Simulation summary

r2SCAN+rVV10//rev-vdW-DF2 gives the reaction Al(N(CH3)2)Cl* → AlCl* + N(CH3)2* on Al/Co-terminated CoAl(110) (remark: this method puts whole depositions too far uphill; the slab's lower magnetic state isn't used) a reaction energy with each species adsorbed separately of -0.02 eV.
r2SCAN+rVV10//rev-vdW-DF2 gives cyclo[CCHCHCHCHCH]* → cyclo[CCCHCHCHCH]* + H* on the Al-terminated (100) surface of RuAl (remark: not checked against measurements) a reaction energy with each species adsorbed separately of 0.57 eV.
optB88-vdW//rev-vdW-DF2 gives the elementary step *ZnF → *Zn + *F on Mo(110) (remark: this method puts whole depositions too far uphill) a reaction energy with each species adsorbed separately of -0.31 eV.
r2SCAN+rVV10//rev-vdW-DF2 gives the elementary step Si$_{3}$H$_{8}$(ads) + Cl(ads) → SiH$_{3}$SiH$_{2}$SiH$_{2}$(ads) + HCl(ads) on tetragonal WSi$_{2}$(112) with Si termination (remark: not checked against measurements) a reaction energy with each species adsorbed separately of 0.61 eV.
optB88-vdW//rev-vdW-DF2 predicts that the reaction H2* + Cl* → HCl* + H* on Si-terminated tetragonal MoSi2(112) (remark: not checked against measurements) has a reaction energy with each species adsorbed separately of 0.80 eV.
RPBE//rev-vdW-DF2 gives SiCl$_{3}$F* decomposition to SiCl$_{3}$* + F* on the Si termination of C49-TiSi$_{2}$(021) in the a < c < b cell setting (remark: not checked against measurements) a reaction energy with each species adsorbed separately of -0.12 eV.
RPBE//rev-vdW-DF2 predicts that the reaction C2H4* → 2 CH2* on Al/Sc-terminated Al3Sc(111) (remark: not checked against measurements) has a reaction energy with each species adsorbed separately of -0.46 eV.
ωB97M-V//r2SCAN+rVV10 predicts that the reaction CoCp(CO)2 → CoC7H5O2* (in which the surface's Si-N bond parts; CoCp(CO)2 = dicarbonyl(cyclopentadienyl)cobalt) on amorphous Si3N4 with 4.3 NH2 and 4.3 NH per nm² (1.16 nm² cell) (remark: not checked against measurements; its edge-sharing tetrahedra may be unusually reactive; one patch of a glass that a learned potential made; the slab has a lower form) has a reaction energy to the adsorbed products relative to the separated reactants (annealed surface) of -0.66 eV.
RPBE//r2SCAN+rVV10 gives the etch step *RuCl2 + *Cl → RuCl3(g) (the Ru is an adatom, and takes Cl from the terrace) on Ru(0001) with its terrace covered by 6.0 Cl per nm² (A = 1.01 nm² per surface cell) (remark: not checked against measurements; the product is barely a minimum) a ΔE$_{rxn}$ before desorption of the products of 0.11 eV.
r2SCAN+rVV10 predicts that the reaction Si-O + H2O → Si-OH + H-O of one molecule with one Si-O bond in borophosphosilicate glass (Si$_{28}$B$_{6}$P$_{4}$O$_{75}$, B:P:Si = 3:2:14) (one site chosen for a low-lying TS, d(Si–O) = 1.62 Å, ∠Si–O–Si = 133°, 4 O on the attacked Si, 2 Si on the leaving O) (remark: this method missed its lab check on reaction energies; the glass is a bond-switching model) has a net reaction energy E$_{rxn}$ (reference: molecule in vacuum and empty glass matrix, negative values favorable) of -0.58 eV.
rev-vdW-DF2//r2SCAN+rVV10 predicts that the reaction CoCp2 → CoC5H5* + C5H5* (CoCp2 = bis(cyclopentadienyl)cobalt) on bare Cu(111) (0.88 nm² cell) (remark: not checked against measurements) has a reaction energy to the adsorbed products relative to the separated reactants (annealed surface) of -1.06 eV.
r2SCAN+rVV10 gives the reaction O-H* + hexyne → O-(hexyne·H)* (hexyne = 3-hexyne) on methylated amorphous SiO$_{2}$ with 2.8 Si-CH$_{3}$/nm² and 1.4 OH/nm² (model of SiOCH) (slab cell with a surface area of 1.45 nm²) (remark: not checked against measurements; one patch of a glass that a learned potential made; the slab may have a lower form) an energy of the adsorbed products relative to the separated reactants of -1.65 eV.
r2SCAN+rVV10 predicts that the reaction CF3C2H4SH → C3H4F3S* + H* (by S-H scission) on bare W(110) (1.13 nm² cell) (remark: not checked against measurements) has an energy of the adsorbed products relative to the separated reactants of -3.56 eV.
r2SCAN+rVV10 predicts that the etch step (*Si)SiCl3 + *Si-Cl → *Si-*Si + SiCl4(g) (SiCl4 leaving, with a neighbour's Cl; once the site has reacted with 2 Cl2) on Si(100)-(2×1), with one Cl on each dimer atom (1.18 nm² cell) (remark: this method missed its lab check on desorption; includes the strain of a crowded layer) has a ΔE$_{rxn}$ including desorption of the products of -0.55 eV.
optB88-vdW//rev-vdW-DF2 gives surface decomposition of CH$_{3}$C(C)CH$_{3}$* to CH$_{3}$C(C)CH$_{2}$* + H* on the Si termination of Mo$_{5}$Si$_{3}$(110) (remark: not checked against measurements) a reaction energy with each species adsorbed separately of -0.01 eV.
r2SCAN+rVV10 predicts that the reaction O-H* + Hf(NMe2)4 → O-Hf(NMe2)3* + HNMe2 (Hf(NMe2)4 = tetrakis(dimethylamido)hafnium) at a full inhibitor layer of acetic acid (bound by AcOH + OH* → C2H3O2* + H2O; 3.8 per nm²), less one molecule per cell, on disordered RuO$_{2}$ layer on Ru(0001), with 3.8 OH per nm² (a model of ruthenium's native oxide) (slab cell with a surface area of 1.57 nm²) (remark: not checked against measurements; one patch of a glass that a learned potential made; other bonds change too; the reference layer relaxed to a lower form) has an energy of the adsorbed products relative to the separated reactants of -2.51 eV and a ΔE$_{r}$ for non-interacting reactants going to non-interacting products of -2.53 eV.
RPBE//rev-vdW-DF2 gives the reaction Ti(CH3)(Cp)* → Ti(Cp)* + CH3* on Si-terminated TiSi(210) (axes b < c < a) (remark: this method puts whole depositions too far uphill) a reaction energy with each species adsorbed separately of 0.64 eV.
optB88-vdW//rev-vdW-DF2 predicts that the reaction Ti(NH)* → Ti* + NH* on N/Ti-terminated TiN(100) (remark: this method puts whole depositions too far uphill) has a reaction energy with each species adsorbed separately of 1.97 eV.
optB88-vdW//rev-vdW-DF2 predicts that the reaction MoCl* + H* → Mo* + HCl* on Mo/N-terminated β-Mo2N(001) (remark: this method puts whole depositions too far uphill) has a reaction energy with each species adsorbed separately of 2.38 eV.
optB88-vdW//rev-vdW-DF2 predicts that the reaction Ir(Me-amd)* + H* → Ir* + HMe-amd* on Al/Ir-terminated IrAl(110) (HMe-amd: N,N'-dimethylacetamidine, Me-amd: N,N'-dimethylacetamidinate) (remark: this method puts whole depositions too far uphill) has a reaction energy with each species adsorbed separately of 0.56 eV.
RPBE//rev-vdW-DF2 gives the reaction Ni(iPr-amd)* → Ni(CH3CH(CH3)NC(CH2)NCH(CH3)CH3)* + H* on Si-terminated NiSi2(111) (iPr-amd: N,N'-diisopropylacetamidinate) (remark: this method puts whole depositions too far uphill) a reaction energy with each species adsorbed separately of 0.97 eV.
optB88-vdW//rev-vdW-DF2 gives cleavage of fluorine from surface-bound AlCl2F, with AlCl2 and F both staying adsorbed, on Al3Ti(110) terminated by aluminum (remark: this method puts whole depositions too far uphill) a reaction energy with each species adsorbed separately of 0.46 eV.
ωB97M-V//r2SCAN+rVV10 gives the reaction Mo(CO)6 → Mo(CO)5* + CO at a full inhibitor layer of trichloro(propyl)silane (bound by Si(nPr)Cl3 + H* → SiC3H7Cl2* + HCl; 2.7 per nm²) on a-Al$_{2}$O$_{3}$ with a surface OH coverage of 7.2 per nm² (slab cell with a surface area of 1.11 nm²) (remark: not checked against measurements; one patch of a glass that a learned potential made; the slab has a lower form) an energy of the adsorbed products relative to the separated reactants of 2.16 eV and a ΔE$_{r}$ for non-interacting reactants going to non-interacting products of 2.33 eV.
rev-vdW-DF2 gives CCCCC* dissociation into CCC* and C2* on Rh(211) (remark: not checked against measurements) a reaction energy with each species adsorbed separately of -0.70 eV.